Calculated properties

rhombohedral NiS(02-21) contact on monoclinic XeF3(10-1) | r2SCAN+rVV10 with HSE06 band edges (remark: this method failed a lab check: a barrier's change between two metals on one substrate) | electron injection barrier: 1.27 eV | hole injection barrier: 2.97 eV
Be4OS3 (Pmn21) | r2SCAN | calculated density: 2.51 g/cm^3 | formation energy with respect to competing phases: 134 meV atom⁻¹ | atomization energy per atom: 4.88 eV/atom
P-6m2 TaN(10-10) on Fd-3m PrMg2(100) | r2SCAN+rVV10 | W_sep: 1.88 J/m2 | smallest cross-interface atomic separation: 2.34 Å | Φ(TaN) − Φ(PrMg2): 2.41 eV
orthorhombic Y3Ge4(001) contact on trigonal SrMg2As2(0001) | r2SCAN+rVV10 with HSE06 band edges (remark: this method failed a lab check: a barrier's change between two metals on one substrate) | electron injection barrier: 0.795 eV | hole injection barrier: 1.06 eV
Im-3m W(110) on P63/mmc BaAgSb(10-10) | r2SCAN+rVV10 (remark: this method failed a lab check: work of separation) | W_sep: 1.89 J/m2
GaSb0.0625As0.9375/In0.125Ga0.875As0.875P0.125 heterostructure (substrate: AlAs(001)) | HSE06 + SOC | conduction band offset of In0.125Ga0.875As0.875P0.125 with respect to GaSb0.0625As0.9375: -0.0192 eV | valence band offset of GaSb0.0625As0.9375 with respect to In0.125Ga0.875As0.875P0.125: 0.114 eV | theoretical energy gap of GaSb0.0625As0.9375: 1.12 eV | theoretical energy gap of In0.125Ga0.875As0.875P0.125: 1.21 eV
cubic Pd(110)/tetragonal TiAl(110) interface, lattice match 2 | r2SCAN+rVV10 | W_sep: 4.50 J/m2 | smallest cross-interface atomic separation: 2.30 Å | Φ(Pd) − Φ(TiAl): 0.695 eV
orthorhombic Ge2ON2(110)/hexagonal ZnO(11-20) heterojunction | r2SCAN+rVV10 with HSE06 band edges | valence band offset of Ge2ON2 with respect to ZnO: -0.589 eV | conduction band offset of Ge2ON2 with respect to ZnO: 1.35 eV
orthorhombic As2O5(100)/cubic ZrCoBi(100) interface | r2SCAN+rVV10 | W_sep: 2.78 J/m2 | smallest cross-interface atomic separation: 1.87 Å | interface dipole potential step ΔV: 3.73 eV
Ge0.96875Si0.03125/MgS heterostructure (substrate: Ge0.96875Si0.03125(110)) | HSE06 + SOC (remark: this method failed a lab check: barrier for electrons) | conduction band offset of MgS with respect to Ge0.96875Si0.03125: 0.483 eV
trigonal Si3N4(10-10)/cubic Rb2S(110) heterojunction | r2SCAN+rVV10 with HSE06 band edges | valence band offset of Si3N4 with respect to Rb2S: 0.610 eV | conduction band offset of Si3N4 with respect to Rb2S: 3.79 eV
cubic NiO(100)/cubic BaSnO3(100) interface | r2SCAN+rVV10 | W_sep: 2.53 J/m2 | smallest cross-interface atomic separation: 2.11 Å | interface dipole potential step ΔV: 0.469 eV
Fd-3m SrPd2(111) on P-3m1 PtSe2(0001) | r2SCAN+rVV10 | W_sep: 1.37 J/m2 | smallest cross-interface atomic separation: 2.33 Å | Φ(SrPd2) − Φ(PtSe2): -2.09 eV
Ga0.0625Al0.9375Sb/GaSb heterostructure (substrate: GaSb(110)) | HSE06 + SOC | conduction band offset of GaSb with respect to Ga0.0625Al0.9375Sb: -0.411 eV | valence band offset of Ga0.0625Al0.9375Sb with respect to GaSb: -0.395 eV | theoretical energy gap of Ga0.0625Al0.9375Sb: 1.40 eV | theoretical energy gap of GaSb: 0.593 eV
Fm-3m Ba2MgWO6(100) on Pnma LaYO3(100) | r2SCAN+rVV10 with HSE06 band edges | valence band offset of Ba2MgWO6 with respect to LaYO3: -0.319 eV | conduction band offset of Ba2MgWO6 with respect to LaYO3: -2.39 eV
Pm-3m TiRu(110) on Pm-3n Nb3Sn(110) | r2SCAN+rVV10 | W_sep: 4.74 J/m2 | smallest cross-interface atomic separation: 2.51 Å | Φ(TiRu) − Φ(Nb3Sn): 0.884 eV
Fm-3m TiC(100) on P42/mnm RuO2(110) | r2SCAN+rVV10 | W_sep: 2.98 J/m2 | smallest cross-interface atomic separation: 1.40 Å | Φ(TiC) − Φ(RuO2): -0.840 eV
InAs/In0.5625Ga0.4375As0.5Sb0.5 heterostructure (substrate: InAs(001)) | HSE06 + SOC | conduction band offset of In0.5625Ga0.4375As0.5Sb0.5 with respect to InAs: 0.368 eV | valence band offset of InAs with respect to In0.5625Ga0.4375As0.5Sb0.5: -0.368 eV | theoretical energy gap of InAs: 0.300 eV | theoretical energy gap of In0.5625Ga0.4375As0.5Sb0.5: 0.300 eV
tetragonal IrO2(110)/GaSe(0001) (P63/mmc) interface | r2SCAN+rVV10 | smallest cross-interface atomic separation: 2.95 Å | interface dipole potential step ΔV: 0.598 eV
HfO2(001) (Pbca)/SiO2(001) (P41212) interface | r2SCAN+rVV10 | smallest cross-interface atomic separation: 1.68 Å | interface dipole potential step ΔV: -2.55 eV
Hf3SiC2 (P63/mmc) | r2SCAN | calculated density: 11.20 g/cm^3 | formation energy with respect to competing phases: 58 meV atom⁻¹ | atomization energy per atom: 7.45 eV/atom | electronic DOS g(EF): 0.27 per eV per atom
tetragonal YSi2(001) contact on trigonal CaMg2Bi2(0001) | r2SCAN+rVV10 with HSE06 band edges (remark: this method failed a lab check: a barrier's change between two metals on one substrate) | electron injection barrier: 1.08 eV
GaAs0.125P0.875/Al0.1875Ga0.8125As on GaAs(001) | HSE06 + SOC | conduction band offset of Al0.1875Ga0.8125As with respect to GaAs0.125P0.875: 0.0432 eV | valence band offset of GaAs0.125P0.875 with respect to Al0.1875Ga0.8125As: -0.124 eV | theoretical energy gap of GaAs0.125P0.875: 1.61 eV | theoretical energy gap of Al0.1875Ga0.8125As: 1.53 eV
Ga0.25In0.75As/In0.5Ga0.5As0.8125P0.1875 heterostructure (substrate: InP(001)) | HSE06 + SOC | conduction band offset of In0.5Ga0.5As0.8125P0.1875 with respect to Ga0.25In0.75As: 0.236 eV | valence band offset of Ga0.25In0.75As with respect to In0.5Ga0.5As0.8125P0.1875: 0.104 eV | theoretical energy gap of Ga0.25In0.75As: 0.448 eV | theoretical energy gap of In0.5Ga0.5As0.8125P0.1875: 0.789 eV
cubic NbN(100)/cubic Au(100) interface | r2SCAN+rVV10 | W_sep: 1.87 J/m2 | smallest cross-interface atomic separation: 2.50 Å | Φ(NbN) − Φ(Au): -1.86 eV
Ga0.5625In0.4375Sb/Ga0.125In0.875Sb heterostructure (substrate: In0.25Al0.75Sb(001)) | HSE06 + SOC | conduction band offset of Ga0.125In0.875Sb with respect to Ga0.5625In0.4375Sb: -0.0239 eV | valence band offset of Ga0.5625In0.4375Sb with respect to Ga0.125In0.875Sb: -0.127 eV | theoretical energy gap of Ga0.5625In0.4375Sb: 0.256 eV | theoretical energy gap of Ga0.125In0.875Sb: 0.106 eV
WSe2 on BiTeBr | r2SCAN+rVV10 (remark: unreliable, as it has next to no gap) | areal binding energy: 12.7 meV Å⁻² | vdW gap width: 3.49 Å | potential step due to the interface dipole: -0.0520 eV
Mo3Si/CdZnTe2(001) Schottky junction | r2SCAN with HSE06 band edges (remark: this method failed a lab check: a barrier's change between two contacts on one III–V crystal; this method failed a lab check: a barrier's change between two nitrides or other such compounds on Si or Ge) | electron injection barrier: 0.934 eV | hole injection barrier: 0.542 eV
I4/m Nb4N5(100) on P63mc InN(0001)B, fit 2 | r2SCAN+rVV10 (remark: this method failed a lab check: work of separation) | W_sep: 3.36 J/m2
hexagonal Be(10-10)/tetragonal CuBS2(110) interface | r2SCAN+rVV10 (remark: this method failed a lab check: work of separation) | W_sep: 1.10 J/m2
P63/mcm Y5Si3(0001) on Fm-3m Au(111) | r2SCAN+rVV10 | W_sep: 3.22 J/m2 | smallest cross-interface atomic separation: 2.45 Å | Φ(Y5Si3) − Φ(Au): -2.83 eV
rhombohedral TlBiTe2(0001)/hexagonal MoTe2(0001) interface | r2SCAN+rVV10 | W_sep: 0.256 J/m2 | smallest cross-interface atomic separation: 3.42 Å | interface dipole potential step ΔV: -0.189 eV